Calculated properties

[HSE06] CsZn4BiAs2 (P4/mmm), 1 GPa (remark: doubtful): calculated E_gap = 0.21 eV
[mBEEF] ScAg2Ga2 (I4/mmm), lattice fixed to that of YAg2Ga2: calculated E_gap = 0.00 eV